According to r2SCAN, Mn$_{Fe}$ in tavorite-type FeSO$_{4}$F (C2/c, no. 15) (substitution level 1/4) (remark: not the ground state) has an a-axis length of 7.303 Å, a lattice parameter b of 7.153 Å, a cell parameter along the c axis of 7.283 Å, a ⟨d⟩ from the doped site to its 6 NNs of 1.980 Å and a change in average atomic volume of -0.173 %.

According to HSE06, a (110)-oriented surface of cubic cesium silver iron chloride (slab thickness = 14.3 Å) (remark: not the ground state) has a surface formation energy of 0.2 J m⁻².

At the PET-OMat-S (machine-learned potential) level, ZnAlGaSeTe$_{3}$ (P1, no. 1) shows a shear modulus (VRH average) of 19.63 GPa, a Hill-averaged Young's modulus of 48.54 GPa, a maximum phonon frequency at Γ (simulation cell) of 324.8 cm-1, a ZnAl$_{2}$SeTe$_{3}$–ZnGa$_{2}$SeTe$_{3}$ mixing energy (P1 endmembers as reference) of 0.789 meV per atom, a VRH Poisson's ratio of 0.236 and a longitudinal sound velocity v$_{l}$ (polycrystalline) of 3.397 km s⁻¹.

At the r2SCAN+rVV10 level, P$_{Se}$ (site 1 of 2) in CdSe (cadmium selenide) (Pmmn, no. 59) (substitution level 1/12) (remark: doubtful) shows a total spin moment m$_{s}$ of the cell of 0.337 μB and a largest on-site spin moment of 0.087 μB.

According to r2SCAN, the (11-20) face of rhombohedral KLi2AsBr6 (R-3, No. 148) (slab thickness = 6.7 Å) (remark: doubtful: it includes the strain energy of another functional's geometry) has a surface formation energy of 0.1 J m⁻².

According to rev-vdW-DF2, W$_{Ti}$[0] (6-fold site) in Ti$_{2}$W$_{2}$C$_{3}$ (R3m, no. 160) (supercell size: 28 atoms, reference: pure elements) (remark: doubtful: it includes the strain energy of another functional's geometry) has a formation energy of 1.5 eV.

At the r2SCAN+D3(BJ) level, Zn$_{Mo}$ in ZrMo$_{2}$O$_{8}$ (zirconium molybdate) (P$\bar{3}$m1, no. 164) (25% Zn-doped) (remark: doubtful) shows a largest on-site spin moment of 1.792 μB.

At the r2SCAN level, Pt$_{Fe}$ (site 3 of 3) in Fe$_{3}$Co$_{2}$Pd (P4/mmm, no. 123) (16.7% Pt-doped) shows an electronic density of states near the Fermi level (within about 0.4 eV) of 0.577 states/eV per atom, a spin polarization near E$_{F}$ of -57.08 %, a total spin moment m$_{s}$ of the cell of 23.09 μB and a largest on-site spin moment of 3.085 μB.